DFT results

According to HSE06+D3(BJ), SbO (P-3m1, #164) (remark: without LO-TO splitting) has a maximum zone-center phonon frequency (no LO-TO splitting) of 388 1/cm.
According to HSEsol, Sc3ZnAl2 (P4/mmm, #123) (ε_biax = +1.5% in the (110) plane) has a mean atomic volume of 19.0 Å3/atom.
According to r²SCAN+rVV10, YNiB2 (Amm2, #38) has a D(E) averaged from about 0.2 eV below to about 0.2 eV above E_F of 0.572 states/eV per atom and a mean magnitude of the group velocity on the Fermi surface of 2.842 10⁵ m/s.
According to r2SCAN meta-GGA, LaAuCuGa (R3m) (on the lattice of LaNiCuGa) has an electrical resistivity at 300 K of 48.9 μΩ-cm.
At the OFR2 level, PtAg3 (Pm-3m, #221) (at 4 gigapascals) shows a mean atomic volume of 15.8 Å3/atom.
At the DFT (PBEsol) level, MgLa2SiO6 (I4/m, #87) (remark: without LO-TO splitting) shows a maximum zone-center phonon frequency (no LO-TO splitting) of 759 1/cm.
According to HSE06 hybrid DFT, Hf3SnO8 (I-42m) has a theoretical band gap of 5.49 eV.
At the GW (G0W0@HSE06) level, Ag2ZnSnTe4 (I-4) (+1.5% biaxial strain in the (001) plane) shows a theoretical lowest direct bandgap of 0.944 eV.
At the r²SCAN+D3(BJ) level, SnMoS4 (Amm2) shows a mean atomic volume of 21.0 Å3/atom.
At the OFR2 level, tetragonal VIr (ε_biax = +1% in the (100) plane) shows a theoretical band gap of 0.00 eV.
At the sX-LDA level, RuAlCl6 (R-3m, #166) (under uniaxial strain of +2% in the [0001] direction, other dimensions fixed) (remark: not the ground state) shows a highest spin moment of any atom of 0.988 μ_B.
At the DFT (PBEsol) level, BaLuO2Cl (P4mm, #99) shows an elastic constant C33 of 48.04 GPa, an elastic constant C44 of 14.11 GPa, a ν (Hill average) of 0.315, a polycrystalline longitudinal sound velocity of 3.750 km s⁻¹, a polycrystalline transverse sound velocity of 1.949 km s⁻¹ and a θ_D from the mean sound velocity of 232.8 K.
According to HSE06 hybrid DFT, MgBe7S5Se3 (P3m1, #156) has a mean atomic volume of 16.3 Å3/atom.
According to r2SCAN meta-GGA, V2Al (I4/mmm, #139) has a D(E) averaged from about 0.2 eV below to about 0.2 eV above E_F of 0.838 states/eV per atom, a mean magnitude of the group velocity on the Fermi surface of 2.988 10⁵ m/s, a Hill shear modulus of 97.58 GPa, a Young's modulus E in the Hill approximation of 243.6 GPa, an elastic constant C11 of 253.8 GPa and an elastic constant C12 of 143.1 GPa.
According to BEEF-vdW, Cu2CdGeS3Se (Cm) has a mean atomic volume of 21.7 Å3/atom.
At the PBEsol+SOC level, CsAcF4 (P4/mmm) shows a ΔE_f of -3.71 eV atom⁻¹.
At the r²SCAN+D3(BJ) level, In2Ga2S3Se (P3m1, #156) shows a mean atomic volume of 24.7 Å3/atom.
According to HSE06 hybrid DFT, V2WO8 (Cm, #8) has a theoretical lowest direct bandgap of 3.000 eV.
According to SevenNet-l3i5 (machine-learned potential), CrAu4 (C2/m) (+4.5% biaxial strain in the (001) plane) has a mean atomic volume of 17.9 Å3/atom.
At the r2SCAN meta-GGA level, rhombohedral BiFeO3 (R3c, #161) shows a ΔE_f of -1.48 eV atom⁻¹.
According to SG4, SiSSe (Ima2, #46) has a theoretical lowest direct bandgap of 2.737 eV.
At the PET-MAD-S 1.6 (machine-learned potential) level, InB3As2SbP (Pm, #6) shows a mean atomic volume of 19.0 Å3/atom.
At the r2SCAN meta-GGA level, Sr2CuO4 (I4/mmm, #139) (at 16 gigapascals) shows a dilatation ΔV/V of -9.856 %.
At the HSE12s level, Zr6C2N (P-31m, #162) shows a theoretical band gap of 0.00 eV.